DFT results

With PBEsol, we obtain for Hf<sub>3</sub>CN<sub>2</sub> (space group P6<sub>3</sub>22, No. 182) a N(E) within ~0.4 eV of E<sub>F</sub> of 0.274 states/eV per atom, a Hill-averaged shear modulus G<sub>H</sub> of 172.2 GPa, a Hill-averaged Young's modulus of 426.5 GPa, a C11 of 526.0 GPa, a C12 of 161.8 GPa and a C13 of 118.0 GPa.
Calculations on the Sb<sub>Te</sub> defect in WMoSe<sub>2</sub>Te<sub>2</sub> (space group P-6m2, No. 187) (12.5% Sb substitution) with rev-vdW-DF2 yield a computed maximum bandgap in the neighbourhood of the Fermi energy of 0.252 eV and a computed electronic gap between occupied and empty levels of 0.000 eV.